hydroxylated monoclinic ZrO2(-111), with 4.5 bridging OH per nm², surface Zr atom (bonded to 6 O, and to O of the adsorbate; 1.3 Å below the adsorbate-free surface's top heavy atom) beside the adsorbed product of the step O-Hf(NEtMe)3* + H2O → O-Hf(NEtMe)2(OH)* + HNEtMe (earlier: Hf(NEtMe)4 binds at O-H and loses NEtMe as HNEtMe), coverage 0.75 per nm² by r2SCAN ΔSCF on r2SCAN+rVV10 geometries (remark: its lab check passed, but had no case like this; the product may have lower forms; less sure, as electrons probably drifted into a level that the hole pulls down; less sure for a transition metal in a compound) -> XPS chemical shift of Zr 3d5/2 from the substrate component 0.29 eV, final-state (screening) contribution to the Zr 3d5/2 binding energy shift from the substrate line 0.10 eV